Simulation summary

1. the gas-phase dissociation Mo(NtBu)Me2 → Mo(NtBu)Me + CH3: r2SCAN-D4//ωB97X-D3(BJ) (remark: not checked against measurements) bond dissociation energy at 0 K 2.49 eV
2. Cl atom elimination from FeCl(CO)4 upon gas-phase electron capture to leave the Fe(CO)4⁻ anion: ωB97M-V//ωB97X-D3(BJ) (remark: not checked against measurements) 0 K thermochemical threshold energy 1.32 eV